First-principles data

According to DFT (r2SCAN), a Ga atom (bonded to 5 O; 3.45 Å from the defect) at an O vacancy holding one H (charge -1; as H on metal; the missing O was bonded to 1 In, 2 Ga and 1 Zn; nearest metals Zn at 1.8 Å, Ga at 2.2 Å, Ga at 2.4 Å, In at 2.5 Å and Ga at 2.9 Å) in InGaZnO4 in the amorphous phase (remark: such values missed their lab check; a learned potential made the glass; it may ionize in a larger cell; metals trap two of the electrons, and in HSE06 such forms are almost never as stable as charge +1; includes a lasting rearrangement of the glass) has a quadrupole coupling C_Q of ⁷¹Ga of -20.8 MHz and a field-gradient asymmetry η of 0.42.